As3 Ba4 Cd2 F4 Mg2 Sb1 (space group Cmm2, No. 35)
functional: r2SCAN
V/N: 24.0 Å3/atom

Co1 O4 Ta1 (space group I41md, No. 109)
functional: r2SCAN
V/N: 10.2 Å3/atom